Computed values

CuNb2Se6, substitutional Sb impurity at the Se site (site 2 of 3) in a sheet, 1/18 substitution by mBEEF (remark: doubtful: it includes the strain energy of another functional's geometry) → substitutional energy 1.33 eV
Hf2Si (No. 140), substitutional Mg impurity at the Si site, 1/8 substitution by r2SCAN+D3(BJ)-ATM → substitutional energy 3.72 eV
Ta2Pd3 (No. 139), substitutional vanadium impurity at the Ta site, 1/10 substitution by r2SCAN → substitutional energy 0.20 eV
La2Sc4Ge3O2 (No. 139), substitutional C impurity at the O site, 1/6 substitution by BEEF-vdW (remark: doubtful: it includes the strain energy of another functional's geometry) → substitutional energy 5.31 eV
Ti4GaGeN2 (No. 187), substitutional Sn impurity at the Ga site, 1/4 substitution by HSE06 (remark: doubtful) → substitutional energy 0.58 eV
Ga4N3P (No. 6), substitutional O impurity at the N site (site 3 of 3), 1/12 substitution by r2SCAN → substitutional energy -1.20 eV
AgCuSb (No. 129), substitutional Pb impurity at the Sb site, 1/8 substitution by PBEsol → substitutional energy 0.32 eV
Y2Sc3InN6 (P4mm), Cd substituting for In, 1 in 4 by r2SCAN (remark: doubtful) → substitutional energy 1.30 eV
GaAl5As5Sb (No. 156), substitutional Se impurity at the Sb site, 1/4 substitution by LDA (remark: doubtful: it includes the strain energy of another functional's geometry) → substitutional energy -0.82 eV
L12 AuCu3 (Pm-3m), Y substituting for Au, 1 in 8 by HSE06 (remark: doubtful) → substitutional energy 0.30 eV
Pd4AgZn5 (No. 123), substitutional Pt impurity at the Ag site, 1/4 substitution by r2SCAN (remark: doubtful: it includes the strain energy of another functional's geometry) → substitutional energy -1.27 eV
inverse perovskite Ca3TlN, substitutional Na impurity at the Ca site, 1/24 substitution by HSE06 → substitutional energy 1.29 eV
epsilon-TiO, substitutional Ca impurity at the Ti site (6-fold site), 1/18 substitution by HSE06 → substitutional energy 1.32 eV
3R-CuInO2, substitutional Al impurity at the In site, 1/7 substitution by LDA (remark: doubtful: it includes the strain energy of another functional's geometry) → substitutional energy -3.67 eV
HfTi4C2N3 (No. 160), substitutional P impurity at the C site (next to 6 Ti), 1/8 substitution by HSE06 → substitutional energy 1.80 eV
CaInB2O6 (R-3), Ga substituting for In, 1 in 4 by HSE06 → substitutional energy -0.23 eV